Calculated properties

| formula | space group | theory | lowest optical-branch frequency at the BZ center (negative for an imaginary mode) [cm-1] |
|---|---|---|---|
| Y2Sc3Ga2N7 | I4mm | MACE-MPA-0 (machine-learned potential) | -223.7 |